In2GaP3 (I-4m2) by PET-OMat-S+D3(BJ) (machine-learned potential) -> formation energy -0.24 eV/atom